Task: estimate the RPBE//rev-vdW-DF2 result for the reaction Ir(CH2CHCH2)2* → Ir(CH2CHCH2)* + CH2CHCH2* on Ir(100) (remark: close to its periodic image, so may depend on the cell's size; an earlier saddle may be higher).
Answer: activation barrier relative to the adsorbed reactant 0.39 eV

Q: What does r²SCAN+rVV10//rev-vdW-DF2 give for the reaction cyclo[CCCHCHCH]* → CCHCHCHC* on Rh(100) (remark: the same calculation in rev-vdW-DF2 missed its lab check)?
A: The activation barrier relative to the adsorbed reactant is 0.99 eV.

Task: estimate the r²SCAN+rVV10//rev-vdW-DF2 result for *MoOCl3 → *MoCl3 + *O on Mo(110) predosed with chlorine to 8.0 atoms nm⁻² (supercell area of 1.12 nm²) (remark: the same calculation in rev-vdW-DF2 missed its lab check on clean surfaces' barriers; the layer rearranges into a higher form than its reference, and a lower one may exist).
Answer: activation barrier relative to the adsorbed reactant 0.94 eV, transition-state energy referenced to the vapour-phase reactant -0.09 eV and transition-state destabilisation relative to the clean surface, both energies referenced to the gas (positive = less stable) 5.10 eV

Q: What does RPBE//rev-vdW-DF2 give for *RuF5 → *RuF4 + *F on Ru(0001) predosed with zinc to 15.7 atoms nm⁻² (supercell area of 1.02 nm²) (remark: an adsorbed state may be short-lived; it may split as it lands)?
A: The activation barrier relative to the adsorbed reactant is 0.37 eV.

Q: What does RPBE//rev-vdW-DF2 give for the reaction CH3CH2CH2C* → CH3CH2CHC* + H* on Al/Cu-terminated θ-CuAl2(101)?
A: The activation barrier relative to the adsorbed reactant is 1.03 eV.